First-principles data

## ordered In0.875Al0.125P(311) slab (F-43m, no. 216)
DFT (r2SCAN) results
specific surface energy: 0.95 J m⁻²

## Al40Sc24O95S (P1, no. 1)
DFT (r2SCAN) results
net magnetization: 0.00 μ_B/atom

## Pb3O2I2 (Pnma)
hybrid DFT (HSE06) results
calculated energy band gap: 3.00 eV

## TaGdSi (P4/nmm, no. 129)
DFT (r2SCAN) results
net magnetization: 2.57 μ_B/atom

## InZnAsTe (Pmn21, no. 31)
r²SCAN+rVV10 results
hydrogenic donor binding energy: 5.2 meV
orbit radius of a donor electron in the hydrogenic model: 108.4 Å
static permittivity ε_s in the screened Coulomb potential of a point charge: 12.7

## Nb4BeCu8Y3Sr8O32 (P1, no. 1)
r²SCAN+U results
cell volume per atom: 12.2 Å^3/atom

## Bi2Pd3Ba(201) slab (C2/m, no. 12)
DFT (r2SCAN) results
work function: 2.40 eV

## Ga8Cd16Ag7KS32 (Cm, no. 8), without spin polarization
r²SCANh results
mass per unit volume: 4.57 g/cm^3